Compound  Symmetry  Case  lab value  Method  Remark  Result
MnZnF4  P21/c  (010) face, 4.8 Å thin film  -  HSE06 hybrid DFT  not the ground state  specific surface energy 0.49 J/m²
Ni3Au5  Cmmm  Cd-for-Au substitution (CdAu) (site 1 of 3), site fraction 1/20  -  r2SCAN meta-GGA  -  substitution energy -0.51 eV
Fr2WBr6  Fm-3m  -  -  PET-MAD-S 1.6 (machine-learned potential)  -  lowest ω_opt(Γ) (< 0 if imaginary) -83.89 cm^-1
NaCl-type SnSe  -  Zn-for-Sn substitution (ZnSn), site fraction 1/16  -  MACE-MPA-0 (machine-learned potential)  -  substitution energy 0.19 eV
Fe5Pt3PdNi  P4mm  -  -  SevenNet-l3i5 (machine-learned potential)  -  arithmetic mean of the Voigt and Reuss shear moduli 38.87 GPa; E_VRH 108.8 GPa; C11 234.2 GPa; C12 109.8 GPa; C13 171.8 GPa; C33 316.2 GPa
cubic antiperovskite Ca3SiO  -  -  -  GGA-PBEsol  -  arithmetic mean of the Voigt and Reuss shear moduli 54.09 GPa; E_VRH 127.2 GPa; C11 139.4 GPa; C12 28.36 GPa; C44 53.16 GPa; Poisson's ratio (Hill) 0.176
GeS  P21/m  Pb-for-Ge substitution (PbGe), doped with 6.25% lead  undoped GeS (orthorhombic distorted rocksalt, Pnma): band gap = 1.7 eV  rVV10  doubtful: the cells may differ in a second way, such as a distortion that only some of them made, so their differences needn't come from the stated change  computed widest gap in the density of states around EF 0.822 eV; computed HOMO-LUMO energy gap ΔEHL 0.822 eV
YScAg4  P4/mmm  -  -  GGA-PBEsol  -  computed energy gap 0.00 eV
Ba2RuSnO6  Fm-3m  neutral Sn self-interstitial (Sn_i), 30-atom supercell  -  SOGGA  -  average DOS within approximately ±0.4 eV of the Fermi level 0.316 states/eV per atom; spin polarization near the Fermi level -59.32 %; net magnetic moment of the simulation cell (spin only) 3.997 Bohr magnetons; maximum atom-resolved spin moment 1.081 Bohr magnetons
La3TiBi5  P63/mcm  Ca-for-La substitution (CaLa), site fraction 1/12  -  r2SCAN+SOC  -  average DOS within approximately ±0.4 eV of the Fermi level 0.354 states/eV per atom
CuSn2GaO4  C2/m  neutral Cu-on-Sn antisite, 32-atom cell, from the pure elements  -  GGA-PBEsol  -  defect formation energy 2.08 eV
Al4P2AsSb  I-4  neutral As-on-Sb antisite defect (AsSb), 40-atom supercell, referenced to the pure elements  -  AM05  doubtful: it includes the strain energy of another functional's geometry  defect formation energy -0.74 eV
In5Ga2AlN8  P3m1  C-for-N substitution (CN) (site 2 of 8), site fraction 1/24  -  r2SCAN meta-GGA  -  lattice constant a 3.392 Å; lattice parameter c 22.32 Å; average bond length at the dopant site (4 nearest neighbors) 2.142 Å; relative change in volume per atom 0.278 %
Hf6MoAl  I4/mmm  (100) face, 6.8 Å thin film  -  HSE06 hybrid DFT  doubtful: it includes the strain energy of another functional's geometry  specific surface energy 1.88 J/m²
Zr4NiCu  I422  (100) face, 9.8 Å thin film  -  DFT-LDA  doubtful: it includes the strain energy of another functional's geometry  specific surface energy 2.07 J/m²
La3ScO6  Amm2  Cl-for-O substitution (ClO) (next to 2 Sc), site fraction 1/18  -  vdW-DF-cx  -  net magnetic moment of the simulation cell (spin only) 1 Bohr magnetons; maximum atom-resolved spin moment 0.256 Bohr magnetons
Ge4SeTe3  Cm  -  -  HSE06 hybrid DFT  -  computed widest gap in the density of states around EF 0.699 eV; computed HOMO-LUMO energy gap ΔEHL 0.699 eV
ScPtAu  I4mm  -  -  r2SCAN meta-GGA  -  lattice constant a 3.473 Å; lattice parameter c 8.793 Å
TiV3C2P2  P3m1  (11-20) face, 7.6 Å thin film  -  GGA-PBEsol  -  specific surface energy 2.85 J/m²
TaNbSi2P2  P4mm  neutral P-site vacancy (VP) (next to 1 Nb, 4 P and 4 Ta), 24-atom supercell, referenced to the pure elements  -  PET-MAD-S 1.6 (machine-learned potential)  -  defect formation energy 2.54 eV
Mn4CuS8  F-43m  -  -  WC  not the ground state  computed energy gap 0.00 eV
Cs5HF4  I4/m  (110) surface, 13.4 Å film  -  HSE12s  -  VBM depth below vacuum 3.74 eV
TiCo  Pnma  (100) surface, 7.8 Å film  -  r2SCAN meta-GGA  -  vacuum work function 3.36 eV
rhombohedral As  -  atomically thin sheet, thickness of 2 layers  -  rVV10  doubtful  cleavage energy 0.58 J/m²